H3PO4-promoted hydrolytic cleavage of the SiF2-NH bond (Si–N) in cyclic SiF2NH(SiH2NH) (a cluster model for silicon nitride) in water, associative pathway, 3 additional explicit waters, etchant concentration 1 mol/L
functional: r²SCAN-D4/SMD//B3LYP-D4
remark: this method missed its lab check; another path, with a much lower barrier, may be taken instead; ωB97M-V's Si-N barriers are far below those from measured etch rates
effective activation Gibbs energy at 25 °C (maximum rise above the lowest preceding minimum, reactants included): 45.4 kJ/mol
log10 of the reaction rate per bond in 1/s from the Eyring equation at 25 °C with 1 M etchant: 4.8

cleavage of the Ge–O bond by aqueous F⁻ in the Ge(OH)3-OGe(OH)3 cluster model of GeO2, no added explicit water, 1 mol L⁻¹ etchant, associative reaction path
functional: ωB97M-V/SMD//B3LYP-D4
remark: this method missed its lab check; the vibrations don't confirm a saddle; with so few waters the barrier may be far off
effective activation Gibbs energy at 25 °C (maximum rise above the lowest preceding minimum, reactants included): 62.7 kJ/mol
log10 of the reaction rate per bond in 1/s from the Eyring equation at 25 °C with 1 M etchant: 1.8

cleavage of the Ge–O bond by aqueous F⁻ in the Ge(SiH3)3-OH cluster model of SiGe, associative pathway, 3 additional explicit waters, etchant concentration 1 mol/L
functional: ωB97M-V/C-PCM//B3LYP-D4
remark: this method missed its lab check; rough, as its top isn't a saddle
effective activation Gibbs energy at 25 °C (maximum rise above the lowest preceding minimum, reactants included): 75.6 kJ/mol
log10 of the reaction rate per bond in 1/s from the Eyring equation at 25 °C with 1 M etchant: -0.5

aqueous-phase scission of the gallium–phosphorus bond in Ga(OH)2(H2O)-PH2 (a molecular model for GaP) by HF, 3 extra explicit H2O, [etchant] = 1 M, direct route, no adduct
functional: ωB97M-V/SMD//B3LYP-D4
remark: this method missed its lab check; the metal has fewer neighbors than in many solids, so may react far more easily than its film; the metal may hold too few waters; ωB97M-V's barriers on metals are below measured ones
ΔG‡ at 25 °C (maximum rise in G from the reactants or any prior on- or off-path minimum): 75.3 kJ/mol
log10 of the reaction rate per bond in 1/s from the Eyring equation at 25 °C with 1 M etchant: -0.4

the aqueous cleavage of the Si-O bond of Si(OH)3-OGa(OH)2(H2O) (a cluster model of a silicate of Ga) by HF2⁻, 3 further explicit waters, etchant at 1 mol/L, a second alternative to the lowest path found, associative path
functional: PBE0-D3(BJ)/SMD//B3LYP-D4
remark: this method missed its lab check; the metal has fewer neighbors than in many solids, so may react far more easily than its film; the metal may hold too few waters; forms with a further bridge, which can be much lower, were left out
effective activation Gibbs energy at 25 °C (maximum rise above the lowest preceding minimum, reactants included): 56.8 kJ/mol

the aqueous cleavage of the Si-N bond of SiF3-NHSiF3 (a cluster model of silicon nitride) by water (helped by H3PO4), 3 further explicit waters, etchant at 1 mol/L, an alternative to the lowest path found, associative path
functional: ωB97M-V/SMD//B3LYP-D4
remark: this method missed its lab check; rough, as a constrained structure stands in for a saddle; ωB97M-V's Si-N barriers are far below those from measured etch rates
effective activation Gibbs energy at 25 °C (maximum rise above the lowest preceding minimum, reactants included): 38.1 kJ/mol

oxidation of the Ge-Ge bond in the GeH(OH)2-GeH3 cluster (a model for germanium) by H2O2 in the presence of NH3 in aqueous medium, stepwise oxidation mechanism, with 3 additional explicit waters, etchant as a preformed complex at 1 M
functional: ωB97M-V/SMD//B3LYP-D4
remark: this method missed its lab check; ωB97M-V's barriers for Ge and SiGe are far above those from measured etch rates
effective activation Gibbs energy at 25 °C (maximum rise above the lowest preceding minimum, reactants included): 109.5 kJ/mol
lg(k/s⁻¹) per bond from Eyring theory at 25 °C and c(preassociated etchant) = 1 mol/L: -6.4

NH2O⁻ attack on a SiH(GeH3)(OH)-GeH3 cluster representing SiGe with Si–Ge bond rupture in aqueous medium, 3 extra explicit H2O, [etchant] = 1 M, associative alternative to the lowest pathway found
functional: r²SCAN-D4/SMD//B3LYP-D4
remark: this method missed its lab check; ωB97M-V's barriers for Ge and SiGe are far above those from measured etch rates
effective activation Gibbs energy at 25 °C (maximum rise above the lowest preceding minimum, reactants included): 46.2 kJ/mol

reaction of Si(OH)3-OH with H3PO4 in water that breaks the Si-O bond, 2 extra explicit H2O, [etchant] = 1 M, associative alternative to the lowest pathway found
functional: LC-ωPBE-D3(BJ)/SMD//B3LYP-D4
remark: this method missed its lab check
effective activation Gibbs energy at 25 °C (maximum rise above the lowest preceding minimum, reactants included): 51.3 kJ/mol

oxidative reaction of CH3C(O)OOH with the Si–H bond of SiH(SiH3)F–H (a molecular model of silicon) in aqueous medium, 3 more waters included explicitly, 1 mol dm⁻³ etchant, oxidation proceeds stepwise
functional: r²SCAN-D4/SMD//B3LYP-D4
remark: this method missed its lab check
effective activation Gibbs energy at 25 °C (maximum rise above the lowest preceding minimum, reactants included): 39.1 kJ/mol
log10 of the reaction rate per bond in 1/s from the Eyring equation at 25 °C with 1 M etchant: 5.9

the aqueous cleavage of the Si-Si bond of SiF2-Si on an edge of a ten-atom cage cut from silicon and capped with H, as on a (100) face (a cluster model of silicon) by water (helped by H3PO4), 3 further explicit waters, etchant at 1 mol/L, associative path
functional: ωB97M-V/C-PCM//B3LYP-D4
remark: this method missed its lab check
effective activation Gibbs energy at 25 °C (maximum rise above the lowest preceding minimum, reactants included): 98.2 kJ/mol
log10 of the reaction rate per bond in 1/s from the Eyring equation at 25 °C with 1 M etchant: -4.4

cleavage of the Si–C bond in Si(OH)3-CH3, a molecular model of low-k organosilicate glass, by aqueous HF, associative pathway, 2 additional explicit waters, etchant concentration 1 mol/L
functional: ωB97M-V/SMD//B3LYP-D4
remark: this method missed its lab check
effective activation Gibbs energy at 25 °C (maximum rise above the lowest preceding minimum, reactants included): 167.6 kJ/mol
log10 of the reaction rate per bond in 1/s from the Eyring equation at 25 °C with 1 M etchant: -16.6
log_10 of the second-order transition-state theory rate constant per bond in M⁻¹ s⁻¹ (25 °C, dilute limit): -16.6

HF2⁻ attack on a MoO2(OH)-OMoO2OH cluster representing MoO3 with Mo–O bond rupture in aqueous medium, microsolvated by 2 additional H2O, etchant at 1 M, associative route (new group binds the metal first), not the lowest identified
functional: LC-ωPBE-D3(BJ)/SMD//B3LYP-D4
remark: this method missed its lab check; the metal has fewer neighbors than in many solids, so may react far more easily than its film; the metal may hold too few waters; ωB97M-V's barriers on metals are below measured ones; forms with a further bridge, which can be much lower, were left out
effective activation Gibbs energy at 25 °C (maximum rise above the lowest preceding minimum, reactants included): 29.1 kJ/mol

Al–O bond cleavage by HBr in the aluminum silicate cluster model Al(OH)2(H2O)-OSi(OH)3 in aqueous solution, via initial addition of the incoming ligand to the metal, 1 M etchant as a preformed complex, 3 added explicit waters
functional: ωB97M-V/C-PCM//B3LYP-D4
remark: this method missed its lab check; the metal has fewer neighbors than in many solids, so may react far more easily than its film; the metal may hold too few waters; ωB97M-V's barriers on metals are below measured ones; forms with a further bridge, which can be much lower, were left out
effective activation Gibbs energy at 25 °C (maximum rise above the lowest preceding minimum, reactants included): 69.5 kJ/mol
lg(k/s⁻¹) per bond from Eyring theory at 25 °C and c(preassociated etchant) = 1 mol/L: 0.6

the aqueous cleavage of the Si-H bond of SiH(SiH3)F-H (a cluster model of silicon) by HF, 3 further explicit waters, etchant at 1 mol/L, associative path
functional: LC-ωPBE-D3(BJ)/SMD//B3LYP-D4
remark: this method missed its lab check
effective activation Gibbs energy at 25 °C (maximum rise above the lowest preceding minimum, reactants included): 61.6 kJ/mol
log10 of the reaction rate per bond in 1/s from the Eyring equation at 25 °C with 1 M etchant: 2.0

NH3-assisted hydrolysis of the Si–N bond in the silicon nitride cluster model Si(NH2)(OH)2-NHSiH3 in aqueous solution, 3 extra explicit H2O, [etchant] = 1 M, associative alternative to the lowest pathway found
functional: LC-ωPBE-D3(BJ)/SMD//B3LYP-D4
remark: this method missed its lab check; ωB97M-V's Si-N barriers are far below those from measured etch rates
effective activation Gibbs energy at 25 °C (maximum rise above the lowest preceding minimum, reactants included): 49.0 kJ/mol

cleavage of the Si–O bond in the Hf silicate model cluster SiF3-OHf(OH)3 by aqueous HF in the presence of H3O⁺, 3 more waters included explicitly, 1 mol dm⁻³ etchant with its components already associated, proceeds associatively
functional: ωB97M-V/C-PCM//B3LYP-D4
remark: this method missed its lab check; the metal has fewer neighbors than in many solids, so may react far more easily than its film; the metal may hold too few waters; forms with a further bridge, which can be much lower, were left out
effective activation Gibbs energy at 25 °C (maximum rise above the lowest preceding minimum, reactants included): 42.3 kJ/mol
lg(k/s⁻¹) per bond from Eyring theory at 25 °C and c(preassociated etchant) = 1 mol/L: 5.4

Si–N bond breaking mediated by two HF in the SiCN model compound Si(CH3)(NH2)2-NHSiH3 in water, 3 more waters included explicitly, 1 mol dm⁻³ etchant with its components already associated, proceeds associatively
functional: PBE0-D3(BJ)/SMD//B3LYP-D4
remark: this method missed its lab check; probably overstates the barrier, as another protonated group would leave first; ωB97M-V's Si-N barriers are far below those from measured etch rates
effective activation Gibbs energy at 25 °C (maximum rise above the lowest preceding minimum, reactants included): 42.3 kJ/mol
lg(k/s⁻¹) per bond from Eyring theory at 25 °C and c(preassociated etchant) = 1 mol/L: 5.4

the aqueous cleavage of the Si-Ge bond of SiH2(GeH3)-GeH3 (a cluster model of SiGe) by F⁻ with NH4⁺, 3 further explicit waters, etchant at 1 mol/L, its parts already together, an alternative to the lowest path found, associative path
functional: r²SCAN-D4/SMD//B3LYP-D4
remark: this method missed its lab check; rough, as a constrained structure stands in for a saddle; ωB97M-V's barriers for Ge and SiGe are far above those from measured etch rates
effective activation Gibbs energy at 25 °C (maximum rise above the lowest preceding minimum, reactants included): 92.3 kJ/mol

solution-phase oxidation of the Si-Si linkage of SiH3-SiH3 (a molecular cluster representing silicon) by H2O2 in water, 6 further explicit waters, etchant at 1 mol/L, a second alternative to the lowest path found, multistep oxidation
functional: r²SCAN-D4/SMD//B3LYP-D4
remark: this method missed its lab check
effective activation Gibbs energy at 25 °C (maximum rise above the lowest preceding minimum, reactants included): 83.1 kJ/mol

aqueous-phase scission of the silicon–oxygen bond in Si(OH)F2-OSiH3 (a molecular model for SiO2) by H3PO4, 1 further explicit water, etchant at 1 mol/L, associative path
functional: DLPNO-CCSD(T)/CBS//B3LYP-D4 plus ωB97M-V/SMD solvation
remark: this method missed its lab check
effective activation Gibbs energy at 25 °C (maximum rise above the lowest preceding minimum, reactants included): 60.8 kJ/mol
log10 of the reaction rate per bond in 1/s from the Eyring equation at 25 °C with 1 M etchant: 2.1

aqueous reaction Si(NHSiH3)2(NH2)-NH2 + F⁻ + NH4⁺ (Si–N cleavage, silicon nitride cluster model), 3 more waters included explicitly, 1 mol dm⁻³ etchant with its components already associated, proceeds associatively
functional: r²SCAN-D4/SMD//B3LYP-D4
remark: this method missed its lab check; ωB97M-V's Si-N barriers are far below those from measured etch rates
effective activation Gibbs energy at 25 °C (maximum rise above the lowest preceding minimum, reactants included): 41.8 kJ/mol
lg(k/s⁻¹) per bond from Eyring theory at 25 °C and c(preassociated etchant) = 1 mol/L: 5.5

Si-Si bond-breaking attack of OH⁻(aq) on the Si(SiH3)2(OH)-SiH3 cluster model of silicon, associative pathway, 6 additional explicit waters, etchant concentration 1 mol/L
functional: LC-ωPBE-D3(BJ)/SMD//B3LYP-D4
remark: this method missed its lab check
effective activation Gibbs energy at 25 °C (maximum rise above the lowest preceding minimum, reactants included): 56.6 kJ/mol
log10 of the reaction rate per bond in 1/s from the Eyring equation at 25 °C with 1 M etchant: 2.9

In(OH)2(H2O)-AsH2 + H2O2 reaction in water (In–As bond oxidation, cluster model of InAs), extra explicit H2O: 4, etchant: 1 mol/L, path: alternative to lowest found, mechanism: multistep oxidation
functional: LC-ωPBE-D3(BJ)/SMD//B3LYP-D4
remark: this method missed its lab check; the metal has fewer neighbors than in many solids, so may react far more easily than its film; the metal may hold too few waters; ωB97M-V's barriers on metals are below measured ones
effective activation Gibbs energy at 25 °C (maximum rise above the lowest preceding minimum, reactants included): 155.2 kJ/mol